DFT results

## zincblende ZnS (F4̄3m, no. 216)
r2SCAN meta-GGA results
computed E_g (direct): 2.70 eV
observed: band gap = 3.54 eV (zincblende, 300 K, direct)

## MoScSi (P6̄2m, no. 189), (112̄0) face
r2SCAN meta-GGA results
surface energy σ: 2.00 J m⁻²

## Ba5Bi2O2 (P4/mmm)
r2SCAN+rVV10 results
magnetic moment: 0.00 μB/atom

## Th4P3S (R-3m)
r2SCAN meta-GGA results
D_calc: 8.81 g/cm³
energy relative to the most stable decomposition products: 6 meV/atom
cohesive energy: 6.44 eV per atom
density of states at the Fermi level: 0.61 per eV per atom

## LiH (Fm3̄m, no. 225), (100) face
r2SCAN meta-GGA results
ionization potential: 4.33 eV

## C₂₀H₁₉O₄NS (P1, no. 1)
G0W0@r2SCAN results
computed difference between the direct and fundamental G0W0 band gaps without excitonic effects: 0.01 eV

## LiCu2TaSe4 (P-42m)
HSE06 hybrid DFT results
computed bandgap: 2.35 eV

## brucite (MgO₂H₂)
HSE06 hybrid DFT results
computed E_g (direct): 6.45 eV

## Sn₂Ca₃O₇ (Cmc2₁, no. 36)
HSE06 hybrid DFT results
computed bandgap: 4.49 eV

## zincblende BeTe
r2SCAN meta-GGA results
volume: 22.6 Å3/atom

## Fe3O2(O2)3 (R-3m)
HSE06 hybrid DFT results
computed bandgap: 0.08 eV

## ordered MgTe₀.₅Se₀.₅ (R3m, no. 160)
derived from diffusion Monte Carlo on cohesion (with LDA's fixed nodes) and from the RPA on formation and cohesion (on r2SCAN's orbitals) results
cohesive-energy deficit in the random-phase approximation (RPA): 0.20 eV per atom